| Crystal | Space group | Case | Functional | Result |
|---|---|---|---|---|
| Sc4S3 | I-43d | - | r²SCAN | density 3.90 g/cc; decomposition energy (negative if stable) 185 meV atom⁻¹; cohesive energy (E_coh) 5.19 eV/atom; total DOS at the Fermi energy 0.28 per eV per atom |
| Hf3Ir | I-42m | - | r²SCAN | density 15.03 g/cc; decomposition energy (negative if stable) 28 meV atom⁻¹; cohesive energy (E_coh) 7.13 eV/atom; total DOS at the Fermi energy 0.95 per eV per atom |
| NiIrP | Pnma | - | r²SCAN | density 12.20 g/cc; decomposition energy (negative if stable) 115 meV atom⁻¹; total DOS at the Fermi energy 0.31 per eV per atom |
| Pt5Sn | C2/m | no spin | r²SCAN | density 18.95 g/cc; cohesive energy (E_coh) 5.50 eV/atom; total DOS at the Fermi energy 0.633 per eV per atom |